At the DFT-HSE06 level, monoclinic In1 Ni1 O3 in P21/c shows a mean atomic volume of 10.1 Å³ per atom.
At the DFT-r2SCAN level, monoclinic Hf1 O5 Pd2 in P2/m shows a mean atomic volume of 11.8 Å³ per atom.
At the r²SCAN+rVV10 level, orthorhombic P5 Sc1 Ti4 in Cmcm shows a mean atomic volume of 16.0 Å³ per atom.
According to DFT-r2SCAN, orthorhombic Fe1 In2 Si1 in Cmcm has a mean atomic volume of 20.7 Å³ per atom.